At the r2SCAN+rVV10 level, Ac3Bi2Te [Immm] shows a partial DOS of Ac 6d states at E<sub>F</sub> per eV and Ac atom of 0.51, a partial DOS of Ac 5f states at E<sub>F</sub> per eV and Ac atom of 0.066, a partial DOS of Bi 6s states at E<sub>F</sub> per eV and Bi atom of 0.002, a partial DOS of Bi 6p states at E<sub>F</sub> per eV and Bi atom of 0.073, a partial DOS of Te 5s states at E<sub>F</sub> per eV and Te atom of 0.002 and a partial DOS of Te 5p states at E<sub>F</sub> per eV and Te atom of 0.040.
According to DFT (r2SCAN), ScZr2Co9 [R-3m] has a partial DOS of Sc 3d states at E<sub>F</sub> per eV and Sc atom of 0.60, a partial DOS of Zr 4d states at E<sub>F</sub> per eV and Zr atom of 0.62 and a partial DOS of Co 3d states at E<sub>F</sub> per eV and Co atom of 0.97.
According to r2SCAN+rVV10, Ba<sub>3</sub>Te<sub>2</sub> [#166] has a partial DOS of Ba 5d states at E<sub>F</sub> per eV and Ba atom of 0.47, a partial DOS of Te 5s states at E<sub>F</sub> per eV and Te atom of 0.004 and a partial DOS of Te 5p states at E<sub>F</sub> per eV and Te atom of 0.027.
At the DFT (r2SCAN) level, Th<sub>3</sub>Au<sub>2</sub>Si<sub>4</sub> [#12] shows a partial DOS of Th 6d states at E<sub>F</sub> per eV and Th atom of 0.36, a partial DOS of Th 5f states at E<sub>F</sub> per eV and Th atom of 0.19, a partial DOS of Au 5d states at E<sub>F</sub> per eV and Au atom of 0.041 and a partial DOS of Si 3p states at E<sub>F</sub> per eV and Si atom of 0.081.